{"formula": "hydroxylated (101) surface of α-cristobalite SiO2, 4.9 OH nm⁻², all single silanols", "case": "reaction O-Cr(acac)2* + H2O → O-Cr(OH)(acac)* + Hacac (co-reactant's ligand exchange; following O-H* + Cr(acac)3 → O-Cr(acac)2* + Hacac; the grafted Cr is bonded to one O and one OH of the surface), surface supercell of 1.63 nm²", "xc": "transition-state theory on ωB97M-V//r2SCAN+rVV10", "remark": "r2SCAN+rVV10 missed its lab check on barriers; a lower path may exist; the products lie above the transition state; the saddle may be that of another motion", "log10 of the number of barrier crossings per second per free site from the gas at 1 Torr, 100 °C": -3.6, "log10 of the number of barrier crossings per second per free site from the gas at 1 Torr, 200 °C": -2.6, "log10 of the number of barrier crossings per second per free site from the gas at 1 Torr, 300 °C": -1.9, "log10 of the number of barrier crossings per second per free site from the gas at 1 Torr, 400 °C": -1.3, "base-10 logarithm of the rate constant (s⁻¹) at 100 °C, with the adsorbed state as the initial state": -2.2, "base-10 logarithm of the rate constant (s⁻¹) at 200 °C, with the adsorbed state as the initial state": 1.0}
{"formula": "zircon-type HfSiO4", "case": "Ti-for-Hf substitution (Ti_Hf), charge +1, spin 1/2, about C1 symmetry, nucleus: O with 1 Si at 1.61 Å, 1 Hf at 2.21 Å and 1 Ti at 2.23 Å, 2.5 Å from the atom with the most spin", "xc": "PBEsol on HSE06 geometries", "a_iso(¹⁷O) [MHz]": -3.33, "A_dip(¹⁷O) (A∥ = A_iso + 2A_dip) [MHz]": -8.46, "nuclear quadrupole coupling constant of ¹⁷O [MHz]": 3.89, "site spin magnetisation (Voronoi-cell integration) [electrons]": 0.052}
{"formula": "cubic Y2O3", "case": "Sb-for-Y substitution (Sb_Y), 6-coordinate Y site, mean Y–O bond length 2.28 Å, spin-only moments 0 μB (charge 0) and 1 μB (charge -1), charge 0 in a higher-lying local minimum", "xc": "DFT-HSE06", "remark": "one charge is never the lowest (negative U)", "ΔQ in the one-dimensional configuration coordinate diagram (0/-1) [amu^½ Å]": 5.90, "largest atom displacement on changing charge state, 0/-1 [Å]": 0.62}
{"formula": "the aqueous cleavage of the Si-O bond of Si(OH)3-OSi(NH2)3 (a cluster model of silicon oxynitride) by OH⁻", "case": "3 further explicit waters, etchant at 1 mol/L, associative path", "xc": "r2SCAN-D4/SMD//B3LYP-D4", "remark": "this method missed its lab check", "ΔG‡ at 25 °C (maximum rise in G from the reactants or any prior minimum) [kJ/mol]": 61.9, "lg(k/s⁻¹) per bond from Eyring theory at 25 °C and c(etchant) = 1 mol/L": 2.0}
{"formula": "self-trapped holes (a peroxide at charge +2) in amorphous In-Ga-Zn oxide (In:Ga:Zn = 5:1:3)", "xc": "DFT-HSE06", "remark": "a learned potential made the glass; not checked against measurements, and a related check on crystals missed", "standard deviation over sites at the valence band maximum of the transition level ε(+2/0) relative to the VBM [eV]": 0.14}
{"formula": "Th diffusion along the coincidence interface of Ir(111) with bcc Ta(110)", "case": "6:5 coincidence cell, rotation angle 19.5°, Ta strained by 0.8% and -1.3%", "xc": "DFT-PBEsol", "remark": "the same calculation in r2SCAN missed its lab check; an idealized interface", "segregation energy from the energetically most favorable site in bulk iridium (negative if exothermic) [eV]": -0.73}
{"formula": "(110) face of zinc-blende ZnS covered with one H2S per outermost zinc atom, with one in three molecules dissociated into SH and H", "case": "band of the S-H stretch of hydrogen-bonded SH2 bonded to Zn (the lower in wavenumber of 2 such; one mode per cell) at the reacting site after the step S-H* + SiMe3(NMe2) → S-SiMe3* + HNMe2, simulation cell of 1.2 nm²", "xc": "r2SCAN+rVV10", "remark": "the product may have lower forms; rough for a hydrogen-bonded group", "anharmonic frequency (Morse estimate) [cm^-1]": 1570}
{"formula": "Ge(100)-(2×1), with one OH and one H on each dimer, and every OH on the same side of the row", "case": "adsorbed product of the step O-H* + Ta(NMe2)5 → O-Ta(NMe2)4* + HNMe2, coverage 0.78 per nm²", "xc": "r2SCAN on r2SCAN+rVV10 geometries", "remark": "the product may have lower forms", "ΔE_vac relative to the adsorbate-free surface [eV]": -0.50}
{"formula": "elementary step Al(CH3)3* → Al(CH3)2* + CH3* on Ru(10-15) at an Al precoverage of 5.9 nm⁻²", "case": "A = 1.35 nm²", "xc": "harmonic transition-state theory on r2SCAN+rVV10//rev-vdW-DF2", "remark": "the same calculation in rev-vdW-DF2 missed its lab check on clean surfaces' barriers; an adsorbed state may be short-lived; it may split as it lands; no saddle, as the path falls straight to the products; may be too fast, as any rise to the separated fragments isn't counted; further bonds break past the saddle", "log10 k_fwd (s⁻¹) at 200 °C": 11.5, "log10 k_fwd (s⁻¹) at 300 °C": 11.8, "log10 k_fwd (s⁻¹) at 400 °C": 12.0}
{"formula": "H interstitial in amorphous In-Sn-Zn-O (In:Sn:Zn = 3:1:2)", "case": "site-averaged", "xc": "DD-PBE0", "remark": "a learned potential made the glass; leaves out levels buried in the valence band, so may be too shallow", "filled Kohn-Sham level of H relative to the conduction band minimum, charge -1 [eV]": -2.37}
{"formula": "the reaction SiHCl3* → SiCl3* + H* on Ni/Si-terminated NiSi(111) precovered with 1.9 (EtCp) per nm²", "case": "1.54 nm² cell", "xc": "RPBE//rev-vdW-DF2", "remark": "any barrier to entering the layer is left out; the saddle is mainly another motion than the bond's breaking", "TS energy vs. gas-phase reactant [eV]": 0.67}
{"formula": "interstitially incorporated H close to where an amorphous HfO2 film meets a single layer of WSe2", "case": "site in a-HfO2 at 5.3 Å from interface no. 1, bound to 1 O in the +1 state and to 3 Hf in the -1 state", "xc": "HSE06+D3(BJ)", "remark": "one site in one model; one charge is only metastable; its depth differs with its charge; this method missed its lab check; includes rebonding", "ΔQ = (Σ m_i ΔR_i²)^½ between charge states +1 and 0 [amu^½ Å]": 9.5}
{"formula": "gaseous TeOBr2", "case": "name: dibromooxotellurium", "xc": "binary-encounter-Bethe (BEB) theory on G0W0 levels//ωB97X-D3(BJ)", "remark": "this method missed its lab check", "maximum total EI cross section [Å²]": 14.4}
{"formula": "fluorinated monoclinic ZrO2(-111), with 18.0 F per nm²", "case": "ligand transfer F* + Ga(CH3)3 → CH3* + GaF(CH3)2, which hands CH3 to a top Zr atom (originally bonded to 5 F and 3 O), 1.33 nm² cell", "xc": "transition-state theory on r2SCAN+rVV10", "remark": "this method missed its lab check on barriers; a lower path may exist; the products lie above the transition state; the starting site has a lower form; the surface is metastable, as it has a lower form", "common logarithm of the reaction frequency per free site in s⁻¹ at 150 °C, gas supplied at 1 Torr": -2.1, "common logarithm of the reaction frequency per free site in s⁻¹ at 250 °C, gas supplied at 1 Torr": -1.8, "common logarithm of the reaction frequency per free site in s⁻¹ at 350 °C, gas supplied at 1 Torr": -1.5, "base-10 logarithm of the forward rate constant in s⁻¹ at 150 °C, with the adsorbed state as the initial state": 3.9, "base-10 logarithm of the forward rate constant in s⁻¹ at 250 °C, with the adsorbed state as the initial state": 5.3, "base-10 logarithm of the forward rate constant in s⁻¹ at 350 °C, with the adsorbed state as the initial state": 6.3}
{"formula": "amorphous In-Ga-O with In:Ga = 1:2", "case": "In atom (bonded to 5 O; 3.90 Å from the defect) at an O vacancy (charge 0; the missing O was bonded to 2 In and 1 Ga; nearest metals Ga at 1.4 Å, In at 2.1 Å, In at 2.5 Å, Ga at 2.9 Å and Ga at 3.3 Å)", "xc": "DFT-r2SCAN", "remark": "such values missed their lab check, which had only other elements; a learned potential made the glass; the sign means little, as η is near 1", "nuclear quadrupole interaction constant C_Q(¹¹⁵In) [MHz]": -178, "asymmetry parameter of the nuclear quadrupole interaction": 0.98}
{"formula": "amorphous In-Ga-Zn oxide (In:Ga:Zn = 2:1:2)", "case": "O atom (bonded to 3 In and 1 Ga; 3.44 Å from the defect) at an O vacancy (charge 0; the missing O was bonded to 1 In, 1 Ga and 1 Zn; nearest metals Ga at 1.6 Å, In at 1.6 Å, Zn at 2.0 Å, In at 3.3 Å and Zn at 3.4 Å)", "xc": "DFT-r2SCAN", "remark": "not checked against measurements; a learned potential made the glass; with the core hole its sign may differ", "initial-state O 1s core-level binding energy shift relative to the O average in the defect-free film [eV]": 0.16, "initial-state oxygen 1s core-electron binding energy minus that of the same atom without the defect [eV]": 0.15}
{"formula": "amorphous Ga-Zn-O with Ga:Zn = 2:1", "case": "14 O atoms (those within 4 Å of the defect) at an O vacancy holding one H (charge -1; as H on metal; the missing O was bonded to 2 Ga and 1 Zn; nearest metals Ga at 1.6 Å, Zn at 1.8 Å, Ga at 3.1 Å, Zn at 3.4 Å and Ga at 3.5 Å)", "xc": "DFT-r2SCAN", "remark": "not checked against measurements; a learned potential made the glass; metals trap two of the electrons; without the cell's charged background, about 0.2 eV higher per unit of positive charge", "mean initial-state O 1s core-level shift (CLS) in binding energy vs. the same atoms without the defect [eV]": -0.09}
{"formula": "the reaction AlH2(acac)* → AlH2* + acac* on Al/Cu-terminated θ-CuAl2(101)", "case": "acac: acetylacetonate", "xc": "optB88-vdW//rev-vdW-DF2", "remark": "the same calculation in rev-vdW-DF2 missed its lab check; DFT didn't follow the whole path", "reaction barrier measured from the adsorbed reactant [eV]": 1.04, "TS energy vs. gas-phase reactant [eV]": -0.60}
{"formula": "a-InGaZnO (In:Ga:Zn = 2:1:1)", "case": "In atom (bonded to 5 O; to 6 O without the defect; 2.57 Å from the defect) at an O vacancy (charge 0; the missing O was bonded to 3 In and 1 Zn; nearest metals Zn at 1.5 Å, In at 2.1 Å, In at 2.1 Å, In at 2.6 Å and In at 3.5 Å)", "xc": "HSE06 on r2SCAN geometries", "remark": "such values missed their lab check, which had only other elements; a learned potential made the glass; it may ionize in a larger cell; the sign means little, as η is near 1", "nuclear quadrupole interaction constant C_Q(¹¹⁵In) [MHz]": 231}
{"formula": "amorphous In-Ga-O with In:Ga = 3:1", "case": "Ga atom (neighbours O at 1.89, 1.89, 1.91 and 1.99 Å; H at 1.86 Å; nearest metal In at 3.10 Å; 1.86 Å from the defect) at an O vacancy holding two H (charge +2; as one H on metal and a hydroxyl; the missing O was bonded to 3 In and 1 Ga; nearest metals Ga at 2.0 Å, In at 2.1 Å, In at 2.2 Å, In at 2.4 Å and In at 3.6 Å)", "xc": "HSE06 on r2SCAN geometries", "remark": "such values missed their lab check; a learned potential made the glass", "C_Q (e²qQ/h) of ⁷¹Ga [MHz]": 19.6, "asymmetry parameter of the nuclear quadrupole interaction": 0.40}
{"formula": "CH3 adsorbed on C-precovered (9.8 nm⁻²) Si-terminated NbSi2(10-12)", "case": "A = 1.53 nm²", "xc": "rev-vdW-DF2", "remark": "the surface itself rearranges; the layer rearranges into a lower form than its reference; the layer has a lower arrangement that the search missed; the search may have missed a lower arrangement of the layer; may include a further rebuilding of the surface; the layer is metastable", "shortest C-Si distance (adsorbate C, surface Si) [Å]": 1.88, "C–H bond length in the adsorbate [Å]": 1.10}
{"formula": "monoclinic HfO2", "case": "Ni in an interstitial position (Ni_i), spin-polarized, total moment 0 μB at charge state +2 and 1 μB at charge state +1", "xc": "DFT-r2SCAN", "remark": "such energies were too low in their lab check", "vertical emission energy for radiative capture of an electron by the defect in charge state +2 [eV]": 1.32, "E_opt (vertical), electron photoionization to the conduction band from charge +1 [eV]": 3.69}
{"formula": "amorphous In-Ga-Zn oxide (In:Ga:Zn = 5:1:6)", "case": "H atom (neighbours Zn at 1.64 Å (which has 3 O), In at 2.02 Å (4 O); nearest O at 2.71 and 2.77 Å) at interstitial H (charge -1; as H on metal; nearest metals Zn at 1.6 Å, In at 2.0 Å, In at 3.3 Å, In at 3.3 Å and Zn at 3.4 Å)", "xc": "HSE06 on r2SCAN geometries", "remark": "such values missed their lab check, which had only other elements; a learned potential made the glass; usually not the lowest form at this charge", "C_Q(²H) [MHz]": 0.046, "asymmetry parameter of the nuclear quadrupole interaction": 0.60}
{"formula": "2H-MoSe2 (space group P63/mmc) with Cl replacing 1% of the Se atoms (3.2×10²⁰ cm⁻³)", "case": "layered bulk, q = 0 dopants in a periodic supercell, cell fixed at the host r2SCAN+rVV10 lattice, dopant site 3m", "xc": "r2SCAN on r2SCAN+rVV10 geometries", "remark": "the same calculation in HSE06 missed its lab check; another form is close in energy, and other methods may prefer it", "spin–orbit coupling (SOC) correction to the optical mass for rigid-band filling of the pure host to the same electron density [%]": 0.0}
{"formula": "amorphous Ga-Zn-O with Ga:Zn = 1:5", "case": "O atom (neighbours Zn at 1.88 Å (which has 4 O), Zn at 1.95 Å (4 O), Zn at 1.97 Å (4 O), Zn at 2.34 Å (5 O)), sample 2, generated by quenching, no defect introduced, smeared by 1 eV, energy axis anchored to the peak position measured for ZnO", "xc": "LAK with a full core hole on r2SCAN geometries", "remark": "not checked against measurements; a learned potential made the glass", "cross section at the 1st of 2 maxima in the O K-edge NEXAFS spectrum [Mb]": 1.06, "σ_peak (O K-edge, 2nd of 2 peaks) [Mb]": 0.42}
{"formula": "hydrogenated amorphous silicon carbide (SiC:H) with 42% H (modelled as Si40C44H60)", "case": "reaction Si-CH3 + CH3OH → Si-OCH3 + CH4 of one molecule with one Si-CH3 bond, at one 1.86 Å bond picked as typical, with the attacked Si bonded to 4 C, and the leaving C to 3 H and 1 Si at angles of 107°, 113° and 114° to the bond, at the transition state", "xc": "r2SCAN+rVV10", "remark": "the glass is a bond-switching model", "imaginary frequency (rest of the glass fixed) [cm^-1]": 947, "distance between the attacked Si and the leaving C [Å]": 2.31, "r(Si_attacked–O_molecule) [Å]": 1.96, "separation between the incoming molecule's O and the transferred H [Å]": 1.11, "d(C_leaving–H_transferred) [Å]": 1.47}
{"formula": "Al vacancy near the interface of SiO2 on the polar faces of Al0.25Ga0.75N", "case": "3.9 Å inside Al0.25Ga0.75N from its N-polar (000-1) interface with SiO2 (interface 2), bonded to 4 N", "xc": "HISS", "remark": "one site in one model; a broken-symmetry spin state; the same calculation in HSE06 missed its lab check", "spacing of the (q/q−1) and (q+1/q) charge transition levels, U_eff = ε(q/q−1) − ε(q+1/q), at q = 0 [eV]": 0.87}
{"formula": "Cu", "sg": "Fm-3m, #225", "case": "ordered alloy with Al on 1 of 16 Cu sites, neutral Im-3m Cu15Al cell, [110] uniaxial tensile loading, all other stresses relaxed to zero", "xc": "DFT-r2SCAN", "relative change in volume ΔV/V_0 under 1% tensile strain [%]": 0.3, "relative change in volume ΔV/V_0 under 2.5% tensile strain [%]": 0.7, "relative change in volume ΔV/V_0 under 5% tensile strain [%]": 1.2, "relative change in volume ΔV/V_0 under 6.2% tensile strain [%]": 1.3, "relative change in volume ΔV/V_0 under 6.9% tensile strain [%]": 1.4, "relative change in volume ΔV/V_0 under 7.5% tensile strain [%]": 1.4}
{"formula": "amorphous In-Zn-O with In:Zn = 1:2", "case": "O atom (bonded to 1 In and 3 Zn; 2.73 Å from the defect) at an O vacancy holding one H (charge -1; as H on metal; the missing O was bonded to 2 In and 2 Zn; nearest metals Zn at 1.9 Å, In at 2.1 Å, In at 2.3 Å, Zn at 2.7 Å and Zn at 3.2 Å)", "xc": "DFT-r2SCAN", "remark": "not checked against measurements; a learned potential made the glass; it may ionize in a larger cell; metals trap two of the electrons, and in HSE06 such forms are almost never as stable as charge +1; without the cell's charged background, about 0.2 eV higher per unit of positive charge; with the core hole its sign may differ", "initial-state O 1s core-level binding energy shift relative to the O average in the defect-free film [eV]": 0.22, "initial-state oxygen 1s core-electron binding energy minus that of the same atom without the defect [eV]": 0.26}
{"formula": "lone Sb ad-atom on Pt(100)", "xc": "r2SCAN+rVV10", "remark": "not checked against measurements", "adsorption energy relative to the free atom (negative = bound) [eV]": -6.004}
{"formula": "Si(100)-(2×1), with one F on each dimer atom", "case": "one impact of a neutral 50 eV Ar atom, incident at 75° from the normal, on a line that passes 0.63 Å from F 1.5 Å above the top and 1.83 Å from F 1.5 Å above the top, slab at 0 K, depths below the host's highest atom, negative above it", "xc": "r2SCAN molecular dynamics", "remark": "one trajectory, not a mean", "projectile nearest-neighbour distance after 0.8 fs [Å]": 3.28, "projectile nearest-neighbour distance after 5 fs [Å]": 3.04, "projectile nearest-neighbour distance after 9.2 fs [Å]": 2.92, "projectile nearest-neighbour distance after 13.4 fs [Å]": 2.95, "projectile nearest-neighbour distance after 17.6 fs [Å]": 3.12, "projectile nearest-neighbour distance after 21.7 fs [Å]": 3.27}
{"formula": "absorbed moisture (a single H2O, molecular or as two -OH groups) in low-density amorphous InGaZnO4 at 5.53 g/cc", "xc": "DFT-r2SCAN", "remark": "a learned potential made the glass; not checked against measurements, and a related check on crystals missed", "standard deviation over sites beside voids of the energy as two hydroxyls minus that as the intact molecule [eV]": 0.29}